First-principles data

crystal & system & method & remark & thermochemical threshold at 0 K [eV] \\
\hline
gas-phase dissociative ionization e⁻ + InMe2F → InMeF⁺ + CH3 + 2 e⁻ & - & CCSD(T)//ωB97X-D3(BJ) & not checked against measurements & 9.88 \\
the gas-phase dissociative ionization e⁻ + BH2(SiH3) → BH2⁺ + SiH3 + 2 e⁻ & - & PBE0-D3(BJ)//ωB97X-D3(BJ) & not checked against measurements & 11.99 \\
the gas-phase dissociative ionization e⁻ + TaCl3Br → TaCl3 + Br⁺ + 2 e⁻ & - & CCSD(T)//ωB97X-D3(BJ) & not checked against measurements; includes a large, rough spin-orbit shift; a ground state's spin is unsure & 15.27 \\
ionizing collision of an electron with a free SnF$_2$(OH)$_2$ molecule producing SnF(OH)$_2$ + F⁺ + 2e & - & r²SCAN-D4//ωB97X-D3(BJ) & not checked against measurements & 22.13 \\
the gas-phase ion-pair formation e⁻ + CdCl2 → CdCl⁺ + Cl⁻ + e⁻ & - & CCSD(T)//ωB97X-D3(BJ) & not checked against measurements & 9.00 \\
the gas-phase ion-pair formation e⁻ + La(OMe) → La⁺ + OCH3⁻ + e⁻ & - & r²SCAN-D4//ωB97X-D3(BJ) & not checked against measurements; an atom's spin-orbit lowering may be too small & 8.81 \\
gas-phase dissociative ionization e⁻ + AlMe2(OEt) → AlMe(OEt) + CH3⁺ + 2 e⁻ & - & r²SCAN-D4//ωB97X-D3(BJ) & not checked against measurements & 13.39 \\
electron-impact cracking of BrNO gas to NBr⁺ + O + 2e⁻ & - & CCSD(T)//ωB97X-D3(BJ) & not checked against measurements & 15.77 \\
EI fragmentation ZrO(OH)$_2$ + e⁻ → [OH]⁺ + ZrO(OH) + 2e⁻ (gas phase) & - & r²SCAN-D4//ωB97X-D3(BJ) & not checked against measurements & 18.08 \\
gas-phase dissociative ionization e⁻ + SnMe2(SiH3) → SnMe(SiH3)⁺ (rearranged) + CH3 + 2 e⁻ & - & PBE0-D3(BJ)//ωB97X-D3(BJ) & not checked against measurements & 8.90 \\
electron-induced heterolytic cleavage PbOCl₂ → PbCl₂⁺ + O⁻ in the gas phase & - & ωB97M-V//ωB97X-D3(BJ) & not checked against measurements & 9.34 \\
the gas-phase dissociative electron attachment e⁻ + Ru(C4H6)(CO) → Ru(CO)⁻ + 1,3-C4H6 & ligand: butadiene & ωB97M-V//ωB97X-D3(BJ) & not checked against measurements & 1.55 \\